Simulation summary

We ran PBEsol on TaTi2Si3C6 [P3m1, #156] (remark: doubtful: the average over energy may be far from the value at the Fermi level itself, and can even change the other way) and found that its electronic density of states near the Fermi level (within about 0.4 eV) is 0.181 states/eV per atom. We ran PBE+D3(BJ) on Mo3ReS8 [P-6m2] (at 0.5 GPa) and found that its electronic density of states near the Fermi level (within about 0.4 eV) is 0.255 states/eV per atom. We ran PBEsol on Ba2YBiO6 [P4/mmm, #123] (P4/mmm atomic arrangement with 33% mixed pairs) (remark: doubtful) and found that its electronic density of states near the Fermi level (within about 0.4 eV) is 0.146 states/eV per atom. When WPdSi [Cm, #8] is calculated with r2SCAN, the electronic density of states near the Fermi level (within about 0.4 eV) is 0.523 states/eV per atom.